| Compound | Case | Functional | Result |
|---|---|---|---|
| Si(100)-(2×1), with one F on each dimer atom | etch step (*Si)2(*SiF)SiF + CF3(g) → (*Si)2SiF(CF3) + *SiF• (CF3• breaking the Si-Si dimer bond), 1.18 nm² cell | r2SCAN+rVV10 | newly formed Si–C bond distance in the product state 1.96 Å |
| otherwise H-covered diamond(001)-2×1 | reaction SiH2(g) → SiH2* (addition to dangling bonds; the Si atom bridges the two sites) at the two atoms of one dimer (bare C and bare C), 1.01 nm² cell | r2SCAN+rVV10 | d(Si–C) in the product (shorter of the two new bonds) 1.85 Å; interatomic distance of the longer of the two new Si-C bonds after the reaction 1.85 Å |